{"formula": "Co5NiAg2", "sg": "Cm", "xc": "DFT-r2SCAN", "DOS near EF (about ±0.4 eV) [states/eV per atom]": 0.885, "spin polarisation in the vicinity of the Fermi level [%]": -70.06, "maximum site-projected spin moment [Bohr magnetons]": 1.941}
{"formula": "intermetallic SrAg₂InGa", "sg": "Imm2", "case": "neutral Sr-site vacancy, 25-atom cell", "xc": "HSEsol", "DOS near EF (about ±0.4 eV) [states/eV per atom]": 0.375}
{"formula": "barium platinum gold arsenide (BaPtAuAs₂)", "sg": "Cmme", "case": "substitutional Rb impurity at the Ba site, 1 in 6", "xc": "r2SCAN+SOC", "DOS near EF (about ±0.4 eV) [states/eV per atom]": 0.318}
{"formula": "yttrium gold silicide (YAuSi)", "sg": "P6₃/mmc", "case": "neutral Si-site vacancy, 24-atom cell", "xc": "r2SCAN+D3(BJ)-ATM+SOC", "DOS near EF (about ±0.4 eV) [states/eV per atom]": 0.438}
{"formula": "strontium magnesium palladium germanide (SrMgPdGe₂)", "sg": "I4̄m2", "case": "substitutional Ag impurity at the Pd site, 1 in 5", "xc": "DFT-r2SCAN", "DOS near EF (about ±0.4 eV) [states/eV per atom]": 0.298}
{"formula": "manganese boride (Mn₅B₃)", "sg": "Fmmm", "case": "substitutional P impurity at the B site (10-fold site), 1 in 12", "xc": "DFT-PBEsol", "DOS near EF (about ±0.4 eV) [states/eV per atom]": 0.865, "spin polarisation in the vicinity of the Fermi level [%]": 24.54, "cell spin magnetic moment [Bohr magnetons]": 26.07, "maximum site-projected spin moment [Bohr magnetons]": 1.373}
{"formula": "Pd18Tl2In25", "sg": "C2/m", "case": "close pair", "xc": "DFT-HSE06", "DOS near EF (about ±0.4 eV) [states/eV per atom]": 0.227}
{"formula": "intermetallic Ca₂Au₃InAl₄", "sg": "P4̄m2", "case": "neutral In antisite on the Au site (5-fold site), 30-atom cell", "xc": "r2SCAN+SOC", "DOS near EF (about ±0.4 eV) [states/eV per atom]": 0.378}
{"formula": "Cu3In", "sg": "C2/m", "case": "Ga substituting for In, 1 in 8", "xc": "DFT-r2SCAN", "DOS near EF (about ±0.4 eV) [states/eV per atom]": 0.272}
{"formula": "Heusler InNi₂Zr", "sg": "Fm3̄m", "case": "substitutional Hf impurity at the Zr site, 1 in 8", "xc": "DFT-PBEsol", "DOS near EF (about ±0.4 eV) [states/eV per atom]": 0.724}
{"formula": "intermetallic TaSn₂", "sg": "P3₂12", "xc": "DFT-HSE06", "DOS near EF (about ±0.4 eV) [states/eV per atom]": 0.349}
{"formula": "intermetallic LaIrAuAl₅", "sg": "Imm2", "case": "neutral Au antisite on the Ir site, 32-atom cell", "xc": "DFT-r2SCAN", "DOS near EF (about ±0.4 eV) [states/eV per atom]": 0.297}
{"formula": "zirconium tin telluride (Zr₃SnTe₈)", "sg": "P6₃mc", "xc": "DFT-r2SCAN", "DOS near EF (about ±0.4 eV) [states/eV per atom]": 0.335}
{"formula": "Ti3CuGa3", "sg": "C2/m", "case": "neutral Ti vacancy (next to 3 Cu, 6 Ga and 4 Ti), 42-atom cell", "xc": "DFT-PBEsol", "DOS near EF (about ±0.4 eV) [states/eV per atom]": 0.753}
{"formula": "intermetallic YZr₂Ga₉", "sg": "P4/mmm", "case": "neutral Ga-site vacancy (site 3 of 4), 24-atom cell", "xc": "DFT-r2SCAN", "DOS near EF (about ±0.4 eV) [states/eV per atom]": 0.337}
{"formula": "Ga12Al6O2N13As3", "sg": "P31m", "case": "middle pair", "xc": "DFT-r2SCAN", "DOS near EF (about ±0.4 eV) [states/eV per atom]": 0.100}